At the HSE06 on r2SCAN geometries level, a Ga atom (bonded to 5 O; 3.16 Å from the defect) at interstitial H (charge -1; as H on metal; nearest metals Ga at 1.6 Å, Zn at 2.4 Å, Ga at 2.8 Å, Zn at 2.9 Å and Ga at 3.0 Å) in In-Ga-Zn oxide (amorphous, 1:4:1 metal atomic ratio) (remark: such values missed their lab check; a learned potential made the glass; usually not the lowest form at this charge) shows a ⁷¹Ga QCC (C_Q) of -19.5 MHz.
According to r²SCAN, a Ga atom (bonded to 4 O; 3.20 Å from the defect) at interstitial H (charge -1; as a hydroxyl; nearest metals Ga at 2.4 Å, Zn at 2.6 Å, Zn at 2.7 Å, Zn at 3.1 Å and Ga at 3.2 Å) in a-Ga-Zn-O (cation ratio Ga:Zn = 2:1) (remark: such values missed their lab check; a learned potential made the glass; metals trap two of the electrons) has a ⁷¹Ga QCC (C_Q) of 11.7 MHz and a ηQ of 0.33.